First-principles data

crystal & case & functional & remark & area-specific resistance [fΩ m²] & average probability of electron reflection [%] & Landauer–Büttiker conductance per unit area [×10¹⁵ S/m²] \\
\hline
Σ37 (610)[001] symmetric tilt grain boundary in fcc Ir & - & PBEsol + SOC + Landauer transport & the same calculation in r2SCAN missed its lab check; may not be converged & 0.510 & 49.6 & 0.9731 \\
metal-to-metal interface of bcc W(001) with an interfacial O dose of 8.3 × 10¹⁴ at/cm² & listed from the bottom up, close-packed rows parallel & r2SCAN + Landauer transport & this method missed its lab check on sharp joins of pure metals; an idealized interface; it has moments that may be an artifact; a lower structure may exist & 1.32 & 54.0 & 0.4076 \\